Calculated properties

1. V_O defect in amorphous InGaZnO<sub>4</sub> with a low density of 5.53 g/cm³, sample mean: HSE06 + transition-state theory with r2SCAN prefactors (remark: a learned potential made the glass; not checked against measurements) log10 of the effective defect diffusivity in cm²/s at 100 °C, Fermi level at the conduction band minimum, including trapping at charge 0 -21.7, log10 of the effective defect diffusivity in cm²/s at 200 °C, Fermi level at the conduction band minimum, including trapping at charge 0 -17.4, log10 of the effective defect diffusivity in cm²/s at 300 °C, Fermi level at the conduction band minimum, including trapping at charge 0 -14.6, log10 of the effective defect diffusivity in cm²/s at 400 °C, Fermi level at the conduction band minimum, including trapping at charge 0 -12.7